Within r²SCAN+rVV10, a cubic MgO (100) slab model (rock salt, Fm-3m, 7 cation layers, no substrate) (unterminated 3×3 slab cell, 79 Å², 1 Be replacing Mg, dopants in the middle of the slab) (remark: not checked against measurements) is found to have a mean CN_eff(Be) of 3.0, an avg. bond length (Be) of 1.684 Å, an average net Bader charge per Be atom of 1.75 e and a mean bond-vector change far from the dopant atoms of 0.01 Å.